With DFT-HSE06, we obtain for SrLaMnTaO$_6$ (Pc) a theoretical minimum vertical gap between the valence and conduction bands of 4.11 eV and a theoretical band-gap energy (incl. SOC) of 4.07 eV.
With DFT-r2SCAN, we obtain for Ba$_2$HfTiO$_6$ (P4mm) a shear elastic modulus of 101 GPa, an E-modulus of 249 GPa, a Poisson ratio (ν) of 0.23, a calculated density of 7.19 g/cc, a B of 152 GPa and a universal elastic anisotropy index of 0.09.